Simulation summary

Formula & System & Theory & Remark & Formation energy from the H-passivated site (charge +1) [eV] & Formation energy from the H-passivated site (charge 0) [eV] & Formation energy from the H-passivated site (charge -1) [eV] \\
\hline
Si dangling bond (backed by three O) near the interface of SiO2 on Si(001) under 1.5% biaxial compression & 3.3 Å into the a-SiO$_2$ layer from interface 2, E$_F$ at E$_V$(Si), reference: H$_2$ molecules & HISS & one site in one model; not checked against measurements & 1.87 & 2.06 & 3.86 \\